Simulation summary

Crystal, System, Functional, Remark, Vertical level above valence band of β-Ga2O3 (charge +1 to 0) [eV], Relaxation energy after the vertical transition from charge +1 to 0 [eV], Vertical level above valence band of β-Ga2O3 (charge 0 to +1) [eV], Relaxation energy after the vertical transition from charge 0 to +1 [eV], "Total mass-weighted displacement, +1/0 [amu^½ Å]"
an O vacancy near the interface of amorphous SiO2 on β-Ga2O3(-201), "6.1 Å into the β-Ga2O3 from interface 1, at a site bonded to 4 Ga", HSE06, one site in one model; a metastable level; this method missed its lab check; includes rebonding, 4.50, 1.70, 1.44, 1.37, 10.5